formula  case  method  result
EtOH adsorbed on α-cristobalite SiO2(101) with 4.9 Si-H per nm²  molecular adsorption, coverage 0.61 nm⁻²  r2SCAN+rVV10  d_min(H···O) of O-H···O hydrogen bonds, adsorbate H to acceptor 2.21 Å
EtSH adsorbed on hydroxylated α-Al2O3(0001), with 5.1 terminal OH and 5.1 bridging OH per nm²  molecular adsorption, coverage 0.73 nm⁻²  r2SCAN+rVV10  min. d(H···O), H-bond with the adsorbed molecule's S-H as the donor 1.94 Å; maximum adsorption-induced S–H bond length change 0.017 Å
O3 adsorbed on GaN(10-10), with one OH on each top Ga and one H on each top N  coverage 1.01 per nm², intact  r2SCAN+rVV10  shortest N-H···O hydrogen bond length, from surface H to acceptor O 2.22 Å; largest change in O-O bond length on adsorption 0.010 Å